Calculated properties

At the HSE06-D3(BJ) on r²SCAN+rVV10 geometries level, a bilayer of ZrSSe (S-Zr-Se from the bottom) on GaSe in AbbA AbC stacking (sites lettered from the bottom, anions in capitals, strained to a common lattice) (remark: not checked against measurements; sensitive to the layer spacing, which this method didn't relax) shows a total energy with respect to AbbA BcA stacking of 109.91 meV per unit cell.

According to HSE06-D3(BJ) on r²SCAN+rVV10 geometries, a parallel bilayer of CdI2-type ZnBr2 on GaSe in AbbA AbC stacking (sites lettered from the bottom, anions in capitals, strained to a common lattice) (remark: not checked against measurements; sensitive to the layer spacing, which this method didn't relax) has a total energy with respect to AbbA BcA stacking of 80.96 meV per unit cell.